First-principles data

When the recoil ejection of H from the surface of H/Mo(110) at a coverage of 1.2 atoms/nm² (kick along the outward normal to the H atom, which has 3 H-Mo bonds to the surface and is outermost, 0.84 nm² cell at 0 K) is calculated with RPBE on r²SCAN geometries (remark: the same calculation in r2SCAN missed its lab check on differences between elements' cohesive energies), the energy to remove a neutral H atom to infinity without relaxation is 2.89 eV.
We ran r²SCAN+rVV10 on r²SCAN geometries on the recoil ejection of F from the surface of fluorinated monoclinic HfO2(001), with 7.6 bridging F per nm², then modified (added HF: 0.9 per nm²) (kick along the outward normal to the F atom, which has 1 F-Hf bond to the surface and is outermost, 1.06 nm² cell at 0 K) (remark: not checked against measurements) and found that its energy to remove a neutral F atom to infinity without relaxation is 7.30 eV.